According to r2SCAN, orthorhombic hafnium tantalum boride HfTaB2 in Amm2, no. 38 has an interband ε2 at 3 eV of 13 and an interband ε2 at 5 eV of 12. At the r2SCAN level, monoclinic Ca-Rh-Sn compound Ca8Rh2Sn in C2/m, no. 12 shows an interband ε2 at 3 eV of 8.8 and an interband ε2 at 5 eV of 4.0. At the r2SCAN level, ScZrRhPd in F-43m shows an interband ε2 at 3 eV of 8.0 and an interband ε2 at 5 eV of 13. At the r2SCAN level, tetragonal Sc-Ga compound Sc3Ga2 in P4/mbm, no. 127 shows an interband ε2 at 0.5 eV of 68, an interband ε2 at 0.75 eV of 57, an interband ε2 at 1 eV of 36, an interband ε2 at 1.25 eV of 38, an interband ε2 at 1.5 eV of 23 and an interband ε2 at 2 eV of 11. According to r2SCAN+rVV10, orthorhombic barium titanium telluride BaTiTe3 in C2221, no. 20 has an interband ε2 at 3 eV of 9.3 and an interband ε2 at 5 eV of 7.8. According to r2SCAN, tetragonal Sr-Pt-Au compound Sr2PtAu in P4/mmm, no. 123 has an interband ε2 at 0.5 eV of 24, an interband ε2 at 0.75 eV of 7.6, an interband ε2 at 1 eV of 4.8, an interband ε2 at 1.25 eV of 5.4, an interband ε2 at 1.5 eV of 13 and an interband ε2 at 2 eV of 14. According to r2SCAN, tetragonal scandium rhodium germanide ScRh2Ge in P4/mmm, no. 123 has an interband ε2 at 0.5 eV of 50, an interband ε2 at 0.75 eV of 36, an interband ε2 at 1 eV of 27, an interband ε2 at 1.25 eV of 14, an interband ε2 at 1.5 eV of 14 and an interband ε2 at 2 eV of 19. At the r2SCAN level, LaPdAg4 in F-43m shows an interband ε2 at 3 eV of 6.2 and an interband ε2 at 5 eV of 6.7. According to r2SCAN, tetragonal strontium platinum gold silicide Sr2Pt3AuSi4 in P-4m2, no. 115 has an interband ε2 at 0.5 eV of 69, an interband ε2 at 0.75 eV of 51, an interband ε2 at 1 eV of 39, an interband ε2 at 1.25 eV of 25, an interband ε2 at 1.5 eV of 19 and an interband ε2 at 2 eV of 11. At the r2SCAN level, tetragonal Hf-Nb-Sn compound HfNbSn4 in I4/mcm, no. 140 shows an interband ε2 at 0.5 eV of 39, an interband ε2 at 0.75 eV of 32, an interband ε2 at 1 eV of 36, an interband ε2 at 1.25 eV of 34, an interband ε2 at 1.5 eV of 29 and an interband ε2 at 2 eV of 23. At the r2SCAN level, rhombohedral Ca-Ag-Zn-Al compound CaAg4Zn2Al in R-3m, no. 166 shows an interband ε2 at 0.5 eV of 66, an interband ε2 at 0.75 eV of 40, an interband ε2 at 1 eV of 29, an interband ε2 at 1.25 eV of 17, an interband ε2 at 1.5 eV of 14 and an interband ε2 at 2 eV of 13. According to r2SCAN, tetragonal Dy-Co-Ga compound DyCoGa5 in P4/mmm, no. 123 has an interband ε2 at 3 eV of 23 and an interband ε2 at 5 eV of 8.1. According to r2SCAN, Sr3Zn4 in Immm has an interband ε2 at 0.5 eV of 75, an interband ε2 at 0.75 eV of 41, an interband ε2 at 1 eV of 26, an interband ε2 at 1.25 eV of 19, an interband ε2 at 1.5 eV of 17 and an interband ε2 at 2 eV of 7.5. At the r2SCAN level, cubic Sc-Zr-Pd compound ScZrPd2 in Fm-3m, no. 225 shows an interband ε2 at 0.5 eV of 51, an interband ε2 at 0.75 eV of 18, an interband ε2 at 1 eV of 13, an interband ε2 at 1.25 eV of 16, an interband ε2 at 1.5 eV of 16 and an interband ε2 at 2 eV of 8.0. According to r2SCAN, monoclinic La-Cu-Sn compound LaCu2Sn2 in P21/m, no. 11 has an interband ε2 at 0.5 eV of 64, an interband ε2 at 0.75 eV of 27, an interband ε2 at 1 eV of 18, an interband ε2 at 1.25 eV of 17, an interband ε2 at 1.5 eV of 18 and an interband ε2 at 2 eV of 19. According to r2SCAN+rVV10, Y3AlSe2 in Immm has an interband ε2 at 0.5 eV of 16, an interband ε2 at 0.75 eV of 26, an interband ε2 at 1 eV of 24, an interband ε2 at 1.25 eV of 21, an interband ε2 at 1.5 eV of 14 and an interband ε2 at 2 eV of 11. According to r2SCAN, tetragonal Sc-Ir-Ga compound ScIr2Ga in P4/mmm, no. 123 has an interband ε2 at 0.5 eV of 39, an interband ε2 at 0.75 eV of 65, an interband ε2 at 1 eV of 37, an interband ε2 at 1.25 eV of 33, an interband ε2 at 1.5 eV of 22 and an interband ε2 at 2 eV of 21. According to r2SCAN, tetragonal V-Ru-Rh compound V5Ru4Rh in P4/mmm, no. 123 has an interband ε2 at 3 eV of 33 and an interband ε2 at 5 eV of 12. At the r2SCAN+rVV10 level, trigonal silver copper selenide AgCu2Se2 in P-3m1, no. 164 shows an interband ε2 at 0.5 eV of 27, an interband ε2 at 0.75 eV of 14, an interband ε2 at 1 eV of 5.9, an interband ε2 at 1.25 eV of 4.4, an interband ε2 at 1.5 eV of 2.6 and an interband ε2 at 2 eV of 0.17. At the r2SCAN level, tetragonal Ta-Ni-Pt compound Ta2Ni2Pt in P4/mbm, no. 127 shows an interband ε2 at 0.5 eV of 37, an interband ε2 at 0.75 eV of 26, an interband ε2 at 1 eV of 24, an interband ε2 at 1.25 eV of 24, an interband ε2 at 1.5 eV of 19 and an interband ε2 at 2 eV of 19. According to r2SCAN, monoclinic Ca-Rh-Sn compound Ca8RhSn2 in C2/m, no. 12 has an interband ε2 at 0.5 eV of 21, an interband ε2 at 0.75 eV of 24, an interband ε2 at 1 eV of 21, an interband ε2 at 1.25 eV of 19, an interband ε2 at 1.5 eV of 17 and an interband ε2 at 2 eV of 16. According to r2SCAN, orthorhombic Y-Ag-In compound Y2Ag3In in Fmmm, no. 69 has an interband ε2 at 3 eV of 7.0 and an interband ε2 at 5 eV of 6.4. According to r2SCAN, Ti4MoBi in C2/m has an interband ε2 at 0.5 eV of 50, an interband ε2 at 0.75 eV of 49, an interband ε2 at 1 eV of 45, an interband ε2 at 1.25 eV of 39, an interband ε2 at 1.5 eV of 32 and an interband ε2 at 2 eV of 25. At the r2SCAN level, tetragonal Y-Au-Zn-Ga compound Y2AuZn3Ga4 in P-4m2, no. 115 shows an interband ε2 at 0.5 eV of 46, an interband ε2 at 0.75 eV of 43, an interband ε2 at 1 eV of 34, an interband ε2 at 1.25 eV of 24, an interband ε2 at 1.5 eV of 29 and an interband ε2 at 2 eV of 22. According to r2SCAN, tetragonal magnesium silver antimonide MgAg6Sb in P4/mmm, no. 123 has an interband ε2 at 0.5 eV of 71, an interband ε2 at 0.75 eV of 48, an interband ε2 at 1 eV of 40, an interband ε2 at 1.25 eV of 31, an interband ε2 at 1.5 eV of 19 and an interband ε2 at 2 eV of 14. According to r2SCAN, V2IrSi in Immm has an interband ε2 at 3 eV of 21 and an interband ε2 at 5 eV of 14. According to r2SCAN, monoclinic barium calcium silicide BaCa2Si2 in P21/m, no. 11 has an interband ε2 at 0.5 eV of 9.5, an interband ε2 at 0.75 eV of 3.7, an interband ε2 at 1 eV of 3.5, an interband ε2 at 1.25 eV of 5.4, an interband ε2 at 1.5 eV of 8.5 and an interband ε2 at 2 eV of 13. According to r2SCAN+rVV10, Pt3RhTe8 in R-3m has an interband ε2 at 0.5 eV of 13, an interband ε2 at 0.75 eV of 16, an interband ε2 at 1 eV of 14, an interband ε2 at 1.25 eV of 19, an interband ε2 at 1.5 eV of 15 and an interband ε2 at 2 eV of 21. At the r2SCAN level, CaAg3Al in P63/mmc shows an interband ε2 at 3 eV of 6.1 and an interband ε2 at 5 eV of 3.9. According to r2SCAN, Ca3PdZn3 in C2/m has an interband ε2 at 3 eV of 4.4 and an interband ε2 at 5 eV of 3.5. At the r2SCAN level, orthorhombic Ba-Cu-Al compound Ba2Cu2Al in Immm, no. 71 shows an interband ε2 at 0.5 eV of 47, an interband ε2 at 0.75 eV of 31, an interband ε2 at 1 eV of 30, an interband ε2 at 1.25 eV of 21, an interband ε2 at 1.5 eV of 19 and an interband ε2 at 2 eV of 12. According to r2SCAN, BaOs4Sb12 skutterudite has an interband ε2 at 3 eV of 23 and an interband ε2 at 5 eV of 11.